HSE06 gives ScGaN2 (space group C2/m) a calculated band gap of 2.4 eV.
HSE06 gives Cu<sub>2</sub>Ni<sub>3</sub>La (space group P6/mmm, no. 191) ((0001) in-plane biaxial strain of +2.4%) a calculated band gap of 0.0 eV. When unstrained Cu2Ni3La (Haucke compound, P6/mmm) is measured, the band gap is 0 eV (a metal, no gap).
PBEsol predicts that CuRb<sub>3</sub>I<sub>2</sub> (space group Immm, no. 71) ((001) in-plane biaxial strain of +1.5%) has a calculated band gap of 2.3 eV.
HSE06 gives Sc<sub>2</sub>AsSe (space group P4/mmm, no. 123) a calculated band gap of 0.0 eV.
optB88-vdW predicts that Ga<sub>2</sub>InBSb<sub>4</sub> (space group R3m, no. 160) has a calculated band gap of 0.0 eV.
TASK gives AlBN<sub>2</sub> (space group Pm, no. 6) (P = 5 GPa) a calculated band gap of 2.5 eV.
HSE06 predicts that Hg<sub>2</sub>SnMgS<sub>4</sub> (space group Cm, no. 8) (remark: doubtful) has a calculated band gap of 0.8 eV.
HSE06+D3 predicts that tin dioxide (space group Ibam, no. 72) (P = 6 GPa) has a calculated band gap of 2.4 eV. Experiment gives SnO2 (P42/mnm) at ambient pressure a band gap of 3.6 eV (bulk).